Calculations on PtSiTi in P6_3mc with PET-OMAD-S (machine-learned potential) (remark: without LO-TO splitting) yield a highest phonon wavenumber at q = 0 (without LO–TO splitting) of 349 cm^-1.